Simulation summary

| formula | symmetry | method | result |
|---|---|---|---|
| Al8Mn4Hf | I4/mmm | r²SCAN | mean Hf Bader volume 16.1 Å3; mean Mn Bader volume 18.4 Å3; mean Al Bader volume 12.8 Å3 |
| Al2TaSc | Pmmm | r²SCAN | mean Sc Bader volume 12.2 Å3; mean Ta Bader volume 21.8 Å3; mean Al Bader volume 18.4 Å3 |
| ordered Sr0.5Ca0.5Ge2 | F-43m | r²SCAN | mean Sr Bader volume 19.9 Å3; mean Ca Bader volume 15.5 Å3; mean Ge Bader volume 26.0 Å3 |
| ZrHf3N | Pm-3m | r²SCAN | mean Hf Bader volume 19.4 Å3; mean Zr Bader volume 21.2 Å3; mean N Bader volume 12.2 Å3 |
| Y3Sc2Al3 | Immm | r²SCAN | mean Y Bader volume 18.4 Å3; mean Sc Bader volume 17.5 Å3; mean Al Bader volume 31.8 Å3 |
| CrNiAgF6 | P-31c | r2SCAN+U | mean Ag Bader volume 20.2 Å3; mean Ni Bader volume 9.0 Å3; mean Cr Bader volume 7.6 Å3; mean F Bader volume 14.1 Å3 |
| CeHfF7 | P21 | r2SCAN+U | mean Ce Bader volume 17.2 Å3; mean Hf Bader volume 9.8 Å3; mean F Bader volume 16.4 Å3 |
| In7Cu2La3 | Cmmm | r²SCAN | mean La Bader volume 24.8 Å3; mean Cu Bader volume 18.9 Å3; mean In Bader volume 27.5 Å3 |
| PuLaK2S4 | P2/m | r2SCAN+rVV10 | mean K Bader volume 21.2 Å3; mean La Bader volume 21.3 Å3; mean Pu Bader volume 21.0 Å3; mean S Bader volume 34.3 Å3 |
| In2Ag2La | I4/mmm | r²SCAN | mean La Bader volume 25.8 Å3; mean Ag Bader volume 23.8 Å3; mean In Bader volume 25.1 Å3 |
| RhV3Ta2 | P63/mmc | r²SCAN | mean Ta Bader volume 16.7 Å3; mean V Bader volume 12.1 Å3; mean Rh Bader volume 19.9 Å3 |
| AuPt2Ru | R-3m | r²SCAN | mean Ru Bader volume 13.4 Å3; mean Pt Bader volume 15.9 Å3; mean Au Bader volume 16.2 Å3 |
| AgK2CsI4 | Cmcm | r2SCAN+rVV10 | mean Cs Bader volume 42.4 Å3; mean K Bader volume 22.2 Å3; mean Ag Bader volume 25.5 Å3; mean I Bader volume 57.6 Å3 |
| CrMg2Y3S8 | R-3m | r²SCAN | mean Y Bader volume 14.1 Å3; mean Mg Bader volume 6.8 Å3; mean Cr Bader volume 10.6 Å3; mean S Bader volume 32.3 Å3 |
| Ga2Au4ScY | R-3m | r²SCAN | mean Y Bader volume 14.4 Å3; mean Sc Bader volume 10.1 Å3; mean Au Bader volume 23.6 Å3; mean Ga Bader volume 15.7 Å3 |
| Cu2Ni15La2 | R-3m | r²SCAN | mean La Bader volume 18.9 Å3; mean Ni Bader volume 12.2 Å3; mean Cu Bader volume 11.4 Å3 |
| C17H14AgClN2O5 | P21/m | r2SCAN+rVV10 | mean Ag Bader volume 21.8 Å3; mean C Bader volume 10.9 Å3; mean O Bader volume 17.1 Å3; mean N Bader volume 12.6 Å3; mean H Bader volume 6.0 Å3; mean Cl Bader volume 5.5 Å3 |
| Ga3Co2Ca2 | C2/m | r²SCAN | mean Ca Bader volume 14.6 Å3; mean Co Bader volume 18.5 Å3; mean Ga Bader volume 21.0 Å3 |
| iron germanide | C2/m | r²SCAN | mean Fe Bader volume 11.4 Å3; mean Ge Bader volume 16.9 Å3 |
| Al3Cu2Ni | Cmmm | r²SCAN | mean Ni Bader volume 18.9 Å3; mean Cu Bader volume 16.2 Å3; mean Al Bader volume 8.0 Å3 |
| Cd5PbCl12 | C2/m | r2SCAN+rVV10 | mean Pb Bader volume 23.3 Å3; mean Cd Bader volume 16.0 Å3; mean Cl Bader volume 29.6 Å3 |
| GaZn2Ba3 | C2/c | r²SCAN | mean Ba Bader volume 34.9 Å3; mean Zn Bader volume 32.7 Å3; mean Ga Bader volume 36.7 Å3 |
| Co2TeO3F2 | Pnma | r2SCAN+U | mean Co Bader volume 9.4 Å3; mean Te Bader volume 17.3 Å3; mean O Bader volume 13.3 Å3; mean F Bader volume 12.3 Å3 |
| CaZn2Ga6 | P4/mmm | r²SCAN | mean Ca Bader volume 14.6 Å3; mean Zn Bader volume 19.8 Å3; mean Ga Bader volume 18.6 Å3 |
| chalcopyrite GaAs0.5P0.5 | - | r²SCAN | mean Ga Bader volume 15.7 Å3; mean As Bader volume 28.2 Å3; mean P Bader volume 26.2 Å3 |
| MgTe | R-3m | r2SCAN+rVV10 | mean Mg Bader volume 7.4 Å3; mean Te Bader volume 58.7 Å3 |
| RhCa4 | Pm-3m | r²SCAN | mean Ca Bader volume 25.6 Å3; mean Rh Bader volume 72.0 Å3 |
| Zn3Au9La2 | C222 | r²SCAN | mean La Bader volume 19.9 Å3; mean Au Bader volume 21.3 Å3; mean Zn Bader volume 12.9 Å3 |
| Al3Au4Cu4 | I4/mmm | r²SCAN | mean Cu Bader volume 12.7 Å3; mean Au Bader volume 22.1 Å3; mean Al Bader volume 6.4 Å3 |
| VRb3Te3Se | R3m | r2SCAN+rVV10 | mean Rb Bader volume 30.5 Å3; mean V Bader volume 12.4 Å3; mean Te Bader volume 54.9 Å3; mean Se Bader volume 44.1 Å3 |
| Sn4Ga3PdSr2 | P-4m2 | r²SCAN | mean Sr Bader volume 21.1 Å3; mean Pd Bader volume 25.3 Å3; mean Ga Bader volume 22.9 Å3; mean Sn Bader volume 29.4 Å3 |
| V3ScB8 | P6/mmm | r²SCAN | mean Sc Bader volume 9.2 Å3; mean V Bader volume 8.0 Å3; mean B Bader volume 8.2 Å3 |